Simulation summary

LiBTe2 (I-42d) | HSE | static relative permittivity 8.3
SrPoO3 (Imma) | vdW-DF-cx | calculated minimum direct band gap 0.62 eV
Zn4Ga5Al3O16 (R-3m), (10-17) surface | r²SCAN (remark: may be polar) | surface formation energy 1.65 J/m²
Ta₃N (tantalum nitride) (R3̄c, No. 167), (112̄0) surface | r²SCAN | surface formation energy 2.81 J/m²
intermetallic Rb₃Au₃Zn₄ (P3̄m1, No. 164) | LDA | ρ 6.74 g/cm^3 | decomposition energy ΔEd (compound minus competing phases) 41 meV per atom | DOS at EF 0.30 per eV per atom
Mg2Ge3O8 (P63mc) | r²SCAN | net spin moment 0.00 μB/atom
ZrTe₂Se(103̄) surface (P2₁/m, No. 11) | r2SCAN+D4 | surface formation energy 0.17 J/m²
intermetallic LiMnCu₆ (Fm3̄m, No. 225) | r²SCAN | bulk modulus B 122 GPa
RuTeSe (P2₁3, No. 198), wavelength: 670, thickness: 2500, diameter: 30, bias: 5, gap: HSE06, bands: semilocal | HSE06, with r2SCAN's spin-orbit correction | calculated bandgap of the photodiode absorber 1.23 eV
TlYO₃ (thallium yttrium oxide) (P6₃cm, No. 185) | r²SCAN | net spin moment 0.00 μB/atom
Zr₃S₄ (zirconium sulfide) (R3m, No. 160), spin-restricted | r²SCAN | enthalpy of formation -1.72 eV per atom
In₅F₁₂ (indium fluoride) (Im3̄, No. 204) | r2SCAN+rVV10 | mean atomic volume 17.3 Å³ per atom
full-Heusler Fe₂TiGe, temperature: 300 | Boltzmann equation in the hybrid HSE06 | orientation-averaged phonon thermal conductivity at 300 K calculated with the HSE06 hybrid functional 49.3 W/m-K | phonon thermal conductivity κph in the direction where it is lowest, from the Boltzmann equation with HSE06 at 300 K 49.31 W/m-K | κL,max/κL,min at 300 K (HSE06, BTE) 1.00 | average phonon broadening relative to mode frequency at 300 K from the BTE with the HSE06 hybrid functional 0.13 % | fractional contribution of the wave-like channel to κph at T = 300 K (BTE, HSE06 force constants) 0.27 %
GaGeAsSe (R3m) | r2SCAN+rVV10 | net spin moment 0.00 μB/atom
Tm3S4 (Cmmm) | r²SCAN | enthalpy of formation -2.37 eV per atom
Ag₃AsSe₄ (Pmn2₁, No. 31) | HSE | calculated band gap 0.92 eV
BaN4 (I4/mmm), wavelength: 532, thickness: 10 | PBEsol, from the optical spectrum | plasma frequency of the conduction electrons 3.38 eV
ZrMo₆S₈ (zirconium molybdenum sulfide) (P1, No. 1), gap: G0W0, wavelength: 589, thickness: 100 | G0W0@r2SCAN | calculated Eg (G0W0, target gap for shifting the spectrum) 0.90 eV
WTeSe (P3̄m1, No. 164) | HSE | calculated minimum direct band gap 0.84 eV
CdZnSbAs (Pca21) | derived from AMSET without the carriers' screening of phonons (r2SCAN's bands fitted to HSE06's, with spin-orbit coupling), and from the phonons' Boltzmann equation (r2SCAN) | ZT_max (p-type, T = 600 K, κph scaled from 300 K) 0.87
HfTi₂TaN₄ (hafnium titanium tantalum nitride) (I4/mmm, No. 139) | r²SCAN | ω_log (r2SCAN) 16.2 meV | clean-limit London penetration depth 39 nm | clean-limit coherence length (r2SCAN) 14 nm | relative width of the superconducting gap distribution on the Fermi surface (r2SCAN functional) 37 % | λep⟨(ħω)²⟩ with the r²SCAN functional 1217 meV²
La2Cu2O5 (C2/c) | r2SCAN+U | enthalpy of formation -2.44 eV per atom
LaCu2BS4 (P3121) | r²SCAN | shear modulus μ 49 GPa | Young's modulus 125 GPa
Cs₅GeSb₂As (Pnma, No. 62), temperature: 300 | r²SCAN | c-axis lattice thermal conductivity at 300 K from the Boltzmann transport equation with r2SCAN 0.21 W/m-K
CdZn₂Se₃ (cadmium zinc selenide) (Cmc2₁, No. 36), (010) surface | r2SCAN+rVV10 | surface formation energy 0.48 J/m²
Hf₃SiO₈ (I4̄2m, No. 121) | r²SCAN | mean atomic volume 10.6 Å³ per atom
Fe₆CO₂F₁₈ (P3̄m1, No. 164) | r2SCAN+U+rVV10 | largest site-resolved magnetic moment 4.09 Bohr magnetons | saturation magnetisation μ_0M_s 0.00 T | energetic preference for ferromagnetism over the lowest-lying alternative ordering -113.2 meV per magnetic atom
LaVO₄ (lanthanum vanadium oxide) (I4₁/amd, No. 141), temperature: 300 | Boltzmann equation in PET-MAD, on a structure that the potential relaxed and DFT didn't | orientationally averaged κph at T = 300 K from the BTE with MLIP force constants 7.26 W/m-K | lattice thermal conductivity along the most conductive direction at 300 K from the Boltzmann transport equation with a machine-learned potential 10.22 W/m-K | min. principal κL (300 K, BTE, MLIP) 5.78 W/m-K | κL,max/κL,min at 300 K (MLIP, BTE) 1.77 | mean phonon thermal conductivity κph at 300 K for isotopically pure material (Boltzmann transport, machine-learned force field) 7.27 W/m-K | MLIP-BTE average phonon linewidth normalized by frequency at 300 K 2.01 %
PbLa₄Si₃O₁₃ (P6₃, No. 173), temperature: 300 | Boltzmann equation in PET-MAD, on a structure that the potential relaxed and DFT didn't | proportion of lattice thermal conductivity due to interband phonon tunnelling at 300 K (Boltzmann transport, machine-learned interatomic potential) 60.79 % | fraction of the scattering of heat-carrying phonons arising from four-phonon (4ph) processes at 300 K in a Boltzmann transport calculation with a machine learning interatomic potential (MLIP) 13.1 % | MFP below which phonons contribute 50% of κ_lat at 300 K (ML potential, BTE) 2.1 nm | phonon thermal conductivity along a at 300 K from the BTE with MLIP force constants 0.69 W/m-K | b-axis lattice thermal conductivity at 300 K (machine-learned interatomic potential, phonon BTE) 0.69 W/m-K | lattice thermal conductivity along the c axis at 300 K (BTE, MLIP) 1.15 W/m-K
Ag₂ScInTe₄ (silver scandium indium telluride) (I4̄2m, No. 121) | r2SCAN+rVV10 | mean atomic volume 33.4 Å³ per atom
Ag₃HgPO₄ (P1, No. 1), carriers: holes | HSE06 with spin-orbit coupling where it matters, averaged at 300 K, over all directions | HSE06 mean hole effective mass mh* 1.49 mₑ
Fe₇Ru₂Si₉ (iron ruthenium silicide) (P3̄m1, No. 164) | r²SCAN | bulk modulus B 268 GPa